Calculations on the reaction MoCl5 → MoCl4* + Cl* on bare TiN(100) (1.16 nm² cell) with r2SCAN+rVV10 (remark: this method missed its lab check on barriers) yield an activation barrier (from the adsorbed state) of 0.94 eV and a transition-state energy (relative to the separated reactants) of -5.63 eV.
With ωB97M-V//r2SCAN+rVV10, we obtain for the reaction O-SiH3* + H2O → O-SiH2(OH)* + H2 (co-reactant's ligand exchange; following O-H* + SiH3(NiPr2) → O-SiH3* + HNiPr2; the grafted Si is bonded to one O of the surface) on a-SiO2 with 4.1 OH/nm² (lateral cell area of 1.45 nm²) (remark: r2SCAN+rVV10 missed its lab check on barriers; one patch of a glass that a learned potential made) an activation barrier (from the adsorbed state) of 1.39 eV, a transition-state energy (relative to the separated reactants) of 0.77 eV and a reverse barrier (from the adsorbed products) of 2.03 eV.
With HSE06-D3(BJ)//r2SCAN+rVV10, we obtain for the reaction SiMe3(NMe2) → SiMe3* + NMe2* (dissociative adsorption) on unterminated amorphous Al2O3 (lateral cell size 1.11 nm²) (remark: r2SCAN+rVV10 missed its lab check on barriers; one patch of a glass that a learned potential made) an activation barrier (from the adsorbed state) of 0.37 eV, a transition-state energy (relative to the separated reactants) of -1.61 eV and a reverse barrier of 0.69 eV.
Calculations on the reaction [C2H3O2]* + Hf(OtBu)4 → OtBu* + [C2H3O2]Hf(OtBu)3* (Hf(OtBu)4 = tetrakis(tert-butoxo)hafnium) at a full inhibitor layer of acetic acid (bound by AcOH + OH* → C2H3O2* + H2O; 6.7 per nm²) on a-HfO2 (6.7 OH/nm²) (slab cell with a surface area of 1.19 nm²) with rev-vdW-DF2//r2SCAN+rVV10 (remark: not checked against measurements; crowded by its periodic images; from a constrained structure, not a true saddle; one patch of a glass that a learned potential made; other bonds change too) yield an activation barrier (from the adsorbed state) of 2.22 eV.
With RPBE//r2SCAN+rVV10, we obtain for the ligand transfer F* + Hacac → acac* + HF, which hands acac to a top Zr atom (originally bonded to 5 F and 3 O) on F-terminated m-ZrO2(-111) (18.0 F nm⁻²) (A = 1.33 nm² per surface cell) (remark: r2SCAN+rVV10 missed its lab check on barriers; the barrier may be largely the molecule's release from another site; the starting site has a lower form; the surface is metastable, as it has a lower form) an activation barrier (from the adsorbed state) of 1.62 eV and a transition-state energy (relative to the separated reactants) of 1.66 eV.
Calculations on the reaction C5H13O2Si* + H2O → C5H14O2Si + OH* at a full inhibitor layer of trimethoxy(propyl)silane (bound by Si(nPr)(OMe)3 → SiC5H13O2* + CH2O* + ½ H2; 2.0 per nm²) on clean Mo(110) surface (slab cell with a surface area of 1.54 nm²) with optB88-vdW//r2SCAN+rVV10 (remark: r2SCAN+rVV10 missed its lab check on layers' densities and losses; the saddle may be that of another motion) yield an activation barrier (from the adsorbed state) of 0.62 eV, a transition-state energy (relative to the separated reactants) of 0.14 eV and a largest barrier from a minimum on the path itself of 1.65 eV.
Calculations on the reaction PH3(g) → PH2* + H* (dissociative adsorption; PH2 goes to the Si atom and H to the Ge atom) at the two atoms of one dimer (bare Si and bare Ge) on 2×1-reconstructed clean Si(001) (lateral cell area of 2.36 nm²) with r2SCAN+rVV10 (remark: this method missed its lab check on barriers) yield an activation barrier (from the adsorbed state) of 0.87 eV, a transition-state energy (relative to the separated reactants) of -0.49 eV and a reverse barrier of 1.46 eV.
Calculations on the reaction Zr(NMe2)4 → Zr(NMe2)3* + NMe2* (Zr(NMe2)4 = tetrakis(dimethylamido)zirconium) on clean W(110) surface (slab cell with a surface area of 1.13 nm²) with r2SCAN+rVV10 (remark: this method missed its lab check on barriers; a higher saddle may lie on the way; crowded by its periodic images) yield an activation barrier (from the adsorbed state) of 0.45 eV and a transition-state energy (relative to the separated reactants) of -3.72 eV.
With rev-vdW-DF2//r2SCAN+rVV10, we obtain for the reaction NH2* + butanal → N=C4H8* + H2O on NH2/NH-terminated amorphous Si3N4 (4.3 NH2/nm², 4.3 NH/nm²) (slab cell with a surface area of 1.16 nm²) (remark: r2SCAN+rVV10 missed its lab check on barriers; its edge-sharing tetrahedra may be unusually reactive; one patch of a glass that a learned potential made; the slab has a lower form) an activation barrier (from the adsorbed state) of 1.41 eV and a transition-state energy (relative to the separated reactants) of 0.78 eV.
With HSE06-D3(BJ)//r2SCAN+rVV10, we obtain for the reaction CH3* + H* → CH4(g) (recombinative desorption) at two bonded surface atoms (Ga-CH3 and As-H) on otherwise clean GaAs(110) surface (lateral cell area of 1.35 nm²) (remark: r2SCAN+rVV10 missed its lab check on barriers; a higher saddle may lie on the way) an activation barrier of 1.62 eV and a reverse barrier (from the adsorbed products) of 1.93 eV.
With HSE06-D3(BJ)//r2SCAN+rVV10, we obtain for the reaction Si-H* + MoOF4 → Si-(MoOF4·H)* on Si(100)-(2×1), with one H on each dimer atom (1.18 nm² cell) (remark: r2SCAN+rVV10 missed its lab check on barriers; an electron probably moves on adsorption; its electronic state is in doubt) an activation barrier (from the adsorbed state) of 1.28 eV.
With ωB97M-V//r2SCAN+rVV10, we obtain for the reaction O-H* + BCl3 → O-BCl2* + HCl on amorphous Si2N2O with 1.7 NH2, 3.4 OH and 3.4 NH per nm² (1.18 nm² cell) (remark: r2SCAN+rVV10 missed its lab check on barriers; a lower path may exist; a proton moves first, over the path's highest saddle; includes a surface proton's move; its edge-sharing tetrahedra may be unusually reactive; one patch of a glass that a learned potential made; the slab has a lower form) an activation barrier (from the adsorbed state) of 0.28 eV.
Calculations on the reaction GaCl3(g) + H* → GaCl2* + HCl(g) (exchange with a surface group; the molecule's Cl atom bonds to the surface group's H atom, and the rest of the molecule stays on the surface) at a surface Al atom on AlN (0001) face covered with adsorbed hydrogen (3/4 ML H, 1.00 nm² supercell) with HSE06-D3(BJ)//r2SCAN+rVV10 (remark: not checked against measurements) yield an activation barrier (from the adsorbed state) of 1.61 eV and a transition-state energy (relative to the separated reactants) of -0.72 eV.
Calculations on the reaction Hf(NEtMe)4 → Hf(NEtMe)3* + NEtMe* (with further changes of bonds; Hf(NEtMe)4 = tetrakis(ethylmethylamido)hafnium) on native oxide of Co metal (wurtzite CoO(0001) model, 5.7 bridging OH groups per nm²) (slab cell with a surface area of 1.40 nm²) with r2SCAN+rVV10 (remark: this method missed its lab check on barriers; a higher saddle may lie on the way; includes a rearrangement of the surface) yield an activation barrier (from the adsorbed state) of 0.97 eV.
With HSE06-D3(BJ)//r2SCAN+rVV10, we obtain for the reaction O-H* + SnMe4 → O-SnMe3* + CH4 (first ligand exchange) on (010)-oriented β-Ga2O3 with a hydroxylated surface, 5.8 terminal and 5.8 bridge-bonded OH per nm² (lateral cell area of 1.37 nm²) (remark: r2SCAN+rVV10 missed its lab check on barriers) an activation barrier (from the adsorbed state) of 1.47 eV, a transition-state energy (relative to the separated reactants) of 0.83 eV, a reverse barrier (from the adsorbed products) of 2.08 eV and an overall barrier (largest rise from any state to a later one, desorption included) of 1.47 eV.
Calculations on the reaction O-H* + RuCp2 → O-Ru(C5H5)* + CpH (RuCp2 = bis(cyclopentadienyl)ruthenium) on a-Ta2O5 (4.7 OH/nm²) (slab cell with a surface area of 1.27 nm²) with r2SCAN+rVV10 (remark: this method missed its lab check on barriers; one patch of a glass that a learned potential made; the slab has a lower form) yield an activation barrier (from the adsorbed state) of 1.44 eV and a transition-state energy (relative to the separated reactants) of 0.29 eV.